Computed values

r²SCAN+rVV10 gives BiSb3O6 (P4_332, No. 212) a bulk modulus B of 30 GPa.

r²SCAN predicts that the mercury zirconium nitride HgZr4N3 (P6_3/mmc, No. 194) has a bulk modulus B of 188 GPa.

r²SCAN predicts that the copper zinc aluminum selenide Cu6Zn7Al4Se16 (I-43m, No. 217) has a bulk modulus B of 69 GPa.

r²SCAN+rVV10 gives the palladium platinum telluride PdPtTe3 (P2_1/m, No. 11) a bulk modulus B of 72 GPa.

r²SCAN gives B4AsP3 (I-42m, No. 121) a bulk modulus B of 162 GPa.

r²SCAN gives Cu4Te5Se (Pmmn, No. 59) a bulk modulus B of 58 GPa.

r²SCAN gives CsPd5AlS2 (P4/mmm) a bulk modulus B of 65 GPa.

r²SCAN+rVV10 predicts that Si3S5 (P-1, No. 2) has a bulk modulus B of 14 GPa.

r²SCAN gives V2SiC (P63/mmc) a bulk modulus B of 220 GPa.

r²SCAN gives the zirconium titanium germanide Zr2TiGe6 (Cmcm, No. 63) a bulk modulus B of 116 GPa.

r²SCAN gives the indium iridium oxide In2IrO6 (P4_2/mnm, No. 136) a bulk modulus B of 187 GPa.

r²SCAN predicts that the lutetium copper aluminum silicide Lu3Cu3AlSi2 (Cmc2_1, No. 36) has a bulk modulus B of 101 GPa.